| formula | system | method | remark | spin density integrated over the atom's Voronoi cell [electrons] | spin-up minus spin-down s occupation in the atom's PAW sphere [electrons] | atomic p spin population ρp (PAW sphere) [electrons] |
|---|---|---|---|---|---|---|
| silicon | interstitial C adjacent to a substitutional Sn dopant, charge -1, spin 1/2, about Cs symmetry, nucleus: Si with 4 Si at 2.35 to 2.36 Å, 4.17 Å from the atom with the most spin | hybrid DFT (HSE06) | probably depends on the cell's size | 0.002 | 0.002 | -0.001 |